Cd<sub>2</sub>HgTe<sub>3</sub> (Cc, #9) / HSE06 / lattice constant a: 8.039 Å / lattice parameter b: 13.93 Å / lattice parameter c: 8.041 Å / ρ<sub>calc</sub>: 6.327 g cm⁻³ / average nearest-neighbor distance ⟨d<sub>NN</sub>⟩: 2.841 Å / lattice parameter β (conventional cell): 109.5 degrees
TiNb<sub>2</sub>TaCo<sub>4</sub>Si<sub>4</sub> (Pmm2, #25) / GGA-PBEsol (remark: doubtful: the cell and its end members may not have kept one structure) / mixing energy relative to Ti<sub>3</sub>TaCo<sub>4</sub>Si<sub>4</sub> and Nb<sub>3</sub>TaCo<sub>4</sub>Si<sub>4</sub> in the Pmm2 structure: 11.35 meV atom⁻¹
Hf<sub>3</sub>ZrIn<sub>3</sub> (P6<sub>3</sub>/m, #176), (0001) facet, 12.5 Å film / r2SCAN+SOC / workfunction: 4.19 eV
PbGeTeO6 (P312), (11-20) surface, 5.1 Å film / LDA (remark: doubtful: it includes the strain energy of another functional's geometry) / γ<sub>surf</sub>: 1.11 J m-2